{"formula": "amorphous Al2O3 with 7.2 OH per nm²", "case": "reaction [CH3S]* + MoCl5 → Cl* + [CH3S]MoCl4 at a full inhibitor layer of methanethiol (bound by MeSH + OH* → CH3S* + H2O; 4.5 per nm²), less one molecule per cell,, 1.11 nm² cell, gas at 10 Pa", "xc": "transition-state theory on rev-vdW-DF2//r2SCAN+rVV10", "remark": "not checked against measurements; an unconfirmed saddle; one patch of a glass that a learned potential made; the slab has a lower form; with estimated vibrations", "Arrhenius activation energy of the reaction from the adsorbed state (400 °C) [eV]": 0.41, "log10 of the rate constant of the reaction from the adsorbed state in s⁻¹ (400 °C)": 10.1, "log10 of the reverse rate constant in s⁻¹ (400 °C)": 9.6, "log10 of the reaction probability per collision (400 °C)": 0.0}
{"formula": "amorphous SiO2 with 4.1 OH/nm²", "case": "reaction O-H* + HfCl4 → O-HfCl3* + HCl at a full inhibitor layer of benzotriazole (bound by benzotriazole + OH* → C6H4N3* + H2O; 2.1 per nm²), less one molecule per cell,, 1.45 nm² cell, gas at 10 Pa", "xc": "transition-state theory on r2SCAN+rVV10", "remark": "not checked against measurements; one patch of a glass that a learned potential made; the reference layer relaxed to a lower form; the slab has a lower form; with estimated vibrations", "Arrhenius activation energy of the reaction from the adsorbed state (250 °C) [eV]": 1.20, "log10 of the prefactor of the reaction from the adsorbed state in s⁻¹ (250 °C)": 13.1, "log10 of the rate constant of the reaction from the adsorbed state in s⁻¹ (250 °C)": 1.5, "log10 of the reverse rate constant in s⁻¹ (250 °C)": 11.6, "log10 of the reaction probability per collision (250 °C)": -1.7}
{"formula": "bare W(110) surface", "case": "reaction SiMe(NMe2)3 → SiMe(NMe2)2* + NMe2* (SiMe(NMe2)3 = tris(dimethylamino)(methyl)silane), 1.13 nm² cell, gas at 10 Pa", "xc": "transition-state theory on optB88-vdW//r2SCAN+rVV10", "remark": "r2SCAN+rVV10 missed its lab check on sticking probabilities", "Arrhenius activation energy of the reaction from the adsorbed state (250 °C) [eV]": 0.05, "log10 of the rate constant of the reaction from the adsorbed state in s⁻¹ (250 °C)": 11.9, "log10 of the reverse rate constant in s⁻¹ (250 °C)": -5.6, "log10 of the reaction probability per collision (250 °C)": 0.0}
{"formula": "amorphous HfO2 with 6.7 OH/nm²", "case": "reaction [C4H9S]* + HfCp2Me2 → Me* + [C4H9S]Hf(C5H5)2Me (HfCp2Me2 = bis(cyclopentadienyl)dimethylhafnium) at a full inhibitor layer of butanethiol (bound by BuSH + OH* → C4H9S* + H2O; 3.3 per nm²), 1.19 nm² cell, gas at 10 Pa", "xc": "transition-state theory on optB88-vdW//r2SCAN+rVV10", "remark": "not checked against measurements; an unconfirmed saddle; one patch of a glass that a learned potential made; with estimated vibrations", "Arrhenius activation energy of the reaction from the adsorbed state (250 °C) [eV]": 1.26, "log10 of the rate constant of the reaction from the adsorbed state in s⁻¹ (250 °C)": -1.0, "log10 of the reverse rate constant in s⁻¹ (250 °C)": 10.8, "log10 of the reaction probability per collision (250 °C)": -11.0}
{"formula": "amorphous Si3N4 with 4.3×10¹⁴ cm⁻² NH2 and 4.3×10¹⁴ cm⁻² NH", "case": "reaction Ru(tmm)(CO)3 → Ru(tmm)(CO)2* + CO (Ru(tmm)(CO)3 = tricarbonyl(trimethylenemethane)ruthenium), 1.16 nm² cell, gas at 10 Pa", "xc": "transition-state theory on rev-vdW-DF2//r2SCAN+rVV10", "remark": "this method missed its lab check on sticking probabilities; its edge-sharing tetrahedra may be unusually reactive; one patch of a glass that a learned potential made; the slab has a lower form", "Arrhenius activation energy of the reaction from the adsorbed state (250 °C) [eV]": 1.54, "log10 of the rate constant of the reaction from the adsorbed state in s⁻¹ (250 °C)": -1.9, "log10 of the reverse rate constant in s⁻¹ (250 °C)": 5.9, "log10 of the reaction probability per collision (250 °C)": -14.4}
{"formula": "bare Ru(0001)", "case": "reaction Ru(chd)(CO)3 → C9H7O3Ru* + H* (by C-H scission; Ru(chd)(CO)3 = tricarbonyl(1,3-cyclohexadiene)ruthenium) at a full inhibitor layer of butanal (bound by butanal → C4H7O* + ½ H2; 3.8 per nm²), less one molecule per cell,, 1.57 nm² cell, gas at 10 Pa", "xc": "transition-state theory on optB88-vdW//r2SCAN+rVV10", "remark": "not checked against measurements; an unconfirmed saddle; the inhibitors move aside, over an unknown barrier; with estimated vibrations", "Arrhenius activation energy of the reaction from the adsorbed state (250 °C) [eV]": 0.87, "log10 of the rate constant of the reaction from the adsorbed state in s⁻¹ (250 °C)": 4.7, "log10 of the reverse rate constant in s⁻¹ (250 °C)": -2.1, "log10 of the reaction probability per collision (250 °C)": -7.5}
{"formula": "pristine C54-TiSi2(001)", "case": "reaction MoCl5 → MoCl3* + Cl* + Cl* (in which further bonds part too), 1.57 nm² cell, gas at 10 Pa", "xc": "transition-state theory on r2SCAN+rVV10", "remark": "this method missed its lab check on sticking probabilities; other bonds change too; the slab has a lower form", "Arrhenius activation energy of the reaction from the adsorbed state (250 °C) [eV]": 0.23, "log10 of the prefactor of the reaction from the adsorbed state in s⁻¹ (250 °C)": 12.6, "log10 of the rate constant of the reaction from the adsorbed state in s⁻¹ (250 °C)": 10.4, "log10 of the reverse rate constant in s⁻¹ (250 °C)": 5.3, "log10 of the reaction probability per collision (250 °C)": 0.0}
{"formula": "bare Cu(111) surface", "case": "reaction Ru(dmbd)(CO)3 → Ru(dmbd)(CO)2* + CO* (Ru(dmbd)(CO)3 = tricarbonyl(2,3-dimethylbutadiene)ruthenium) at a full inhibitor layer of butanethiol (bound by BuSH → C4H9S* + ½ H2; 6.1 per nm²), 1.48 nm² cell, gas at 10 Pa", "xc": "transition-state theory on rev-vdW-DF2//r2SCAN+rVV10", "remark": "not checked against measurements; a surface atom is drawn up, over an unknown barrier; from a constrained structure, not a true saddle; with estimated vibrations", "Arrhenius activation energy of the reaction from the adsorbed state (250 °C) [eV]": 4.75, "log10 of the rate constant of the reaction from the adsorbed state in s⁻¹ (250 °C)": -34.7, "log10 of the reaction probability per collision (250 °C)": -50.6}
{"formula": "a-Si2N2O with mixed termination (1.7 NH2 + 3.4 OH + 3.4 NH per nm²)", "case": "reaction O-H* + HfCl4 → O-HfCl3* + HCl, 1.18 nm² cell, gas at 10 Pa", "xc": "transition-state theory on optB88-vdW//r2SCAN+rVV10", "remark": "r2SCAN+rVV10 missed its lab check on sticking probabilities; includes a surface proton's move; its edge-sharing tetrahedra may be unusually reactive; one patch of a glass that a learned potential made; the saddle may be that of another motion; the slab has a lower form", "Arrhenius activation energy of the reaction from the adsorbed state (250 °C) [eV]": 0.87, "log10 of the rate constant of the reaction from the adsorbed state in s⁻¹ (250 °C)": 4.1}
{"formula": "bare TiN(100)", "case": "reaction WCl5 → WCl4* + Cl* at a full inhibitor layer of acetylacetone (enol) (bound by Hacac → C5H7O2* + ½ H2; 3.4 per nm²), less one molecule per cell,, 1.78 nm² cell, gas at 10 Pa", "xc": "transition-state theory on r2SCAN+rVV10", "remark": "not checked against measurements; from a constrained structure, not a true saddle; with estimated vibrations", "Arrhenius activation energy of the reaction from the adsorbed state (400 °C) [eV]": 0.06, "log10 of the prefactor of the reaction from the adsorbed state in s⁻¹ (400 °C)": 13.2, "log10 of the rate constant of the reaction from the adsorbed state in s⁻¹ (400 °C)": 12.7, "log10 of the reverse rate constant in s⁻¹ (400 °C)": 1.6, "log10 of the reaction probability per collision (400 °C)": 0.0}
{"formula": "Cu2O(100) with a bridging OH density of 5.6 nm⁻², as a model of the native oxide on Cu", "case": "reaction O-H* + Hf(OtBu)4 → O-Hf(OtBu)3* + tBuOH (Hf(OtBu)4 = tetrakis(tert-butoxo)hafnium), 1.43 nm² cell, gas at 10 Pa", "xc": "transition-state theory on HSE06-D3(BJ)//r2SCAN+rVV10", "remark": "r2SCAN+rVV10 missed its lab check on sticking probabilities; crowded by its periodic images; includes a rearrangement of the surface", "Arrhenius activation energy of the reaction from the adsorbed state (250 °C) [eV]": 0.25, "log10 of the rate constant of the reaction from the adsorbed state in s⁻¹ (250 °C)": 10.9}